crystal & symmetry & case & method & remark & result \\
\hline
Cs$_4$Cd$_2$SeS$_3$ & No. 8 & - & DFT (PBEsol) & - & ε(0) 9.8 \\
Sc$_3$Ni$_2$Zn & No. 123 & - & optB88-vdW & - & formation energy per atom -0.52 eV per atom \\
NaLi$_2$LaP$_2$ & No. 164 & - & SCAN & - & volume 19.2 Å^3/atom \\
B1 hafnium monocarbide & - & (111)-plane biaxial strain: +2% & HSE06 hybrid DFT & - & calculated electronic band gap 0.00 eV \\
Ti$_3$ReNi$_2$ & No. 123 & uniaxial [100] strain of -3% & r2SCAN meta-GGA & doubtful & E$_{strained}$ − E$_{unstrained}$ 7.908 meV per atom \\
Co$_3$GeAl$_2$ & No. 123 & - & PET-OMat-S (machine-learned potential) & - & lowest zone-centre optic mode frequency (negative when imaginary) 118.7 cm^-1 \\
Hg$_6$S$_2$Te$_3$Se & No. 1 & - & HSE06 hybrid DFT & - & volume 31.1 Å^3/atom \\
ordered SnS$_{0.4}$Te$_{0.6}$ & No. 8 & (001)-plane biaxial strain: +2% & DFT-LDA & - & E$_{strained}$ − E$_{unstrained}$ 4.135 meV per atom; direction-averaged in-plane stress σ$_{ip}$ (positive for tension) 1.170 GPa \\